Within LAK on r²SCAN geometries, a Zn atom (bonded to 4 O at 1.89 to 2.05 Å) (the lower in coupling of 2 such) in amorphous InGaZnO4 of low density (5.24 g/cm³) (defect-free, quenched sample 1) (remark: such values missed their lab check; a learned potential made the glass) is found to have a quadrupole coupling C_Q of ⁶⁷Zn of 18.0 MHz.